Calculated properties

Task: estimate the r²SCAN result for monoclinic K2GaScO4 in P2/m, #10.
Answer: formation energy from the elements -2.43 eV atom⁻¹

Task: estimate the r2SCAN+rVV10 result for trigonal SnSe in P3m1, #156.
Answer: crystal density 5.385 g cm⁻³, ⟨dNN⟩ 2.744 Å, unit-cell parameter a 3.921 Å, c 4.579 Å and average distance from the Sn site to its 3 nearest neighbors 2.744 Å
As measured, SnSe (orthorhombic, Pnma) has a density of 6.18 g/cm³.

Task: estimate the r²SCAN result for orthorhombic HfZr2Pt3Ga3 in Amm2, #38.
Answer: lowest optical phonon frequency at Γ (imaginary shown as negative) 91.81 cm-1

Q: What does PBEsol give for tetragonal VIr2Zn in P4/mmm, #123?
A: The DOS within ~0.2 eV of EF is 0.750 states/eV per atom, the avg. Fermi velocity vF is 5.055 10⁵ m/s, the Hill shear modulus is 104.3 GPa, the E_Hill is 274.9 GPa, the elastic constant C11 is 433.9 GPa and the elastic constant C12 is 131.5 GPa.

Q: What does PBEsol give for orthorhombic InCl in Cmcm, #63?
A: The unit-cell parameter a is 4.246 Å, the unit cell dimension b is 11.90 Å, the c is 4.365 Å, the crystal density is 4.526 g cm⁻³, the ⟨dNN⟩ is 2.827 Å and the mean bond length at the Cl site for 5-fold coordination is 3.042 Å.
In experiments on InCl (Cmcm), the density is 4.18 g/cm³ (red form).

Task: estimate the PBEsol result for cubic RuSn in Pm-3m, #221.
Answer: Hill shear modulus 68.08 GPa, E_Hill 182.7 GPa, elastic constant C11 319.5 GPa, elastic constant C12 129.7 GPa, elastic constant C44 54.36 GPa and Poisson's ratio (Voigt–Reuss–Hill average) 0.342

Q: What does HSE06 give for Au2HgSnTeSe3 in Cm (remark: doubtful)?
A: The calculated energy band gap is 0.23 eV.

Task: estimate the LDA result for tetragonal Cu2ZnHfSe4 in I-4, #82.
Answer: atomic volume 21.8 Å³/atom

Q: What does GAM give for Pd3Ge2 in P-3m1?
A: The formation energy from the elements is -0.38 eV atom⁻¹.

Q: What does SCAN+rVV10 give for VO2 in Fm-3m?
A: The net magnetization is 0.33 μB/atom.

Task: estimate the SevenNet-0 (machine-learned potential) result for HfPtPd2 in P4/mmm (remark: without LO-TO splitting).
Answer: maximum zone-center phonon frequency (no LO-TO splitting) 160 cm-1

Task: estimate the GFN1-xTB (tight binding) result for rhombohedral Ti2Se3 in R-3c, #167.
Answer: atomic volume 20.1 Å³/atom

Task: estimate the r²SCAN result for cubic Mg3ZnO4 in Pm-3m, #221 (-1.5% [111] uniaxial strain).
Answer: strain energy 2.287 meV per atom and tension-positive uniaxial stress -4.974 GPa

Q: What does r²SCAN give for monoclinic Te2SeSO8 in Cm, #8?
A: The atomic volume is 15.4 Å³/atom.

Q: What does HSE06 give for cubic Ba2AlBiO6 in Fm-3m, #225?
A: The calculated energy band gap is 1.49 eV.

Q: What does r²SCAN give for tetragonal Sr2PtZn in P4/mmm, #123?
A: The atomic volume is 26.7 Å³/atom.

Q: What does r²SCAN give for monoclinic Rb2KPdCl5F in Cm, #8 (remark: without LO-TO splitting)?
A: The maximum zone-center phonon frequency (no LO-TO splitting) is 454 cm-1.

Task: estimate the PET-MAD-S 1.6 (machine-learned potential) result for trigonal LaCoPoO6 in P312, #149 ((0001) biaxial strain, ε = +3%).
Answer: atomic volume 14.0 Å³/atom

Q: What does PBEsol give for rhombohedral ZnAlSbTe in R3m, #160?
A: The electron effective mass m* is 0.11 m0.

Q: What does rVV10 give for WOF3 in Cmcm (+2.4% biaxial strain in the (100) plane, other dimensions held) (remark: without LO-TO splitting)?
A: The maximum zone-center phonon frequency (no LO-TO splitting) is 734 cm-1.

Q: What does PBEsol give for tetragonal Ti2ZnGa in P4/mmm, #123?
A: The elastic constant C13 is 105.7 GPa, the elastic constant C33 is 171.3 GPa, the elastic constant C44 is 112.7 GPa, the Drude ħω_p (rms average over x, y and z) is 4.250 eV, the in-plane Drude plasma frequency is 4.658 eV and the intraband plasma frequency ωp (E ∥ c) is 3.285 eV.

Task: estimate the r²SCAN result for tetragonal Sc2As in P4/nmm, #129.
Answer: formation energy from the elements -1.13 eV atom⁻¹

Q: What does PBEsol give for SrLu2O4 in Fd-3m (remark: without LO-TO splitting)?
A: The maximum zone-center phonon frequency (no LO-TO splitting) is 580 cm-1.

Q: What does LAK give for Al6N5P in P31m (-2.4% biaxial strain in the (0001) plane)?
A: The calculated direct band gap is 4.352 eV.

Q: What does r2SCAN+D3(BJ) give for tetragonal CsRb2KH4 in P4/mmm, #123?
A: The orientationally averaged electronic relative permittivity εr,∞ is 2.714, the zero-frequency electronic refractive index (directional average) is 1.647 and the extraordinary minus ordinary refractive index is 0.004.

Task: estimate the LDA result for monoclinic Pb3SnSe4 in C2/m, #12.
Answer: atomic volume 27.1 Å³/atom

Q: What does r2SCAN+SOC give for Sr3Ag2Mg2P4 in P-3m1?
A: The calculated energy band gap is 0.54 eV.

Q: What does vdW-DF-cx give for tetragonal Th4N4I3Br in I4mm, #107?
A: The calculated direct band gap is 2.584 eV.

Task: estimate the PET-OMat-S (machine-learned potential) result for monoclinic CsRb2InBrCl3 in Pm, #6.
Answer: highest Gamma-point phonon wavenumber of the calculated cell 133.7 cm-1

Task: estimate the HISS result for cubic PdAgZn2 in Fm-3m, #225.
Answer: lowest optical phonon frequency at Γ (imaginary shown as negative) 117.1 cm-1

Task: estimate the HSE06 result for cubic Ti3Sn in Pm-3m, #221 ((001) biaxial strain, ε = +1.6%).
Answer: calculated energy band gap 0.00 eV

Task: estimate the r²SCAN result for hexagonal SiS2 in P6322, #182.
Answer: lowest optical phonon frequency at Γ (imaginary shown as negative) -165.6 cm-1, orientationally averaged electronic relative permittivity εr,∞ 4.640, zero-frequency electronic refractive index (directional average) 2.154 and extraordinary minus ordinary refractive index 0.131